First-principles data

Crystal  Case  Functional  Remark  Adsorption energy of the pre-reaction complex (negative if exothermic) [eV]  ΣE(isolated products) − ΣE(isolated reactants) [eV]  ΔE (separated reactants → adsorbed products) [eV]  Desorption energy of the gas-phase product [eV]
α-cristobalite SiO2(101) with 4.9 single silanols per nm²  etch step (*NH)SiF3 + HCl(g) → *NH2 + SiClF3(g) (HCl breaking the last Si-N back bond), 1.63 nm² cell  HSE06-D3(BJ)//r2SCAN+rVV10 with a CCSD(T) cluster correction  not checked against measurements; the reference surface relaxed to a lower form  -0.39  0.08  -0.22  0.31